Calculated properties

When tetragonal lanthanum dicarbide (-1% uniaxial strain along [110]) is calculated with PBEsol, the density of states within about 0.2 eV of the Fermi energy is 0.332 states/eV per atom, the mean Fermi speed is 7.381 10⁵ m/s, the isotropically averaged Drude plasma energy is 5.835 eV, the product of resistivity and electron mean free path, averaged over directions is 12.06 10⁻¹⁶ Ω m², the E(ε) − E(0) is 0.883 meV atom⁻¹ and the axial stress under uniaxial loading (tensile positive) is -1.755 GPa.